With r2SCAN+rVV10, we obtain for the (0001) face of trigonal BiGeTe3 in P-31m, no. 162 (terminated by 3 Te, with Ge beneath, from the bulk band edges) a conduction band minimum below the vacuum level of 4.50 eV.
With r2SCAN with HSE06 band edges, we obtain for a Mg vacancy (V_Mg) in tetragonal CaMg3SiN4 in I41/a, no. 88 (at (0.02, 0.09, 0.06), Wyckoff 16f) (remark: further charges may be stable) an emission bandwidth at 300 K for electron capture by a center of charge -1 of 0.54 eV.
With r2SCAN+U, we obtain for the (001) surface of CaCrSi4O10 in P4/ncc (ending in half a plane of Ca over CrO4) a magnetic moment within the atomic spheres of the uppermost Cr atoms of 2.98 μ_B.
With r2SCAN+rVV10, we obtain for the (010) surface of BaFe2Se3 in Pmc21 (ending in Se over Se and 2 Fe) an energy of occupied surface states above the valence band maximum of 0.45 eV and an average surface stress (f_xx + f_yy)/2 (positive in tension) of -0.6 N/m.